DFT results

Bi$_{12}$NiO$_{20}$ [I23]; DFT-r2SCAN; density 9.09 g/cm³; energy above competing phases 27 meV/atom; cohesive energy 3.92 eV/atom; states at Fermi level 0.06 per eV per atom
Rb2InGe4As7 [Cm]; r2SCAN+rVV10; bulk modulus 23 GPa